First-principles data

| Compound | Space group | Case | Method | Remark | ⁹¹Zr dipolar hyperfine term T (A∥ = a_iso + 2T) [MHz] |
|---|---|---|---|---|---|
| ordered Hf0.5Zr0.5O2 | Pc, No. 7 | carbon–tungsten defect pair (C(O)–W(Hf)), polar orthorhombic phase, Hf and Zr in alternate (001) planes, charge -1, spin 1/2, on the O site with 1 Hf and 2 Zr at a mean 2.11 Å, about C1 symmetry, nucleus: Zr with 7 O at 2.04 to 2.24 Å, 3.41 Å from the atom with the most spin | HSE06 hybrid DFT | hardly checked against measurements for such a metal; the isotropic part lacks core polarization | 0.60 |
| monoclinic ZrO2 | P21/c | Pd on Zr's site, charge +2, spin 1, about C1 symmetry, nucleus: Zr with 7 O at 2.03 to 2.33 Å, 2.33 Å from the atom with the most spin | DD-PBE0 on HSE06 geometries | hardly checked against measurements for such a metal; a lower, rearranged state exists; the isotropic part lacks core polarization | -0.43 |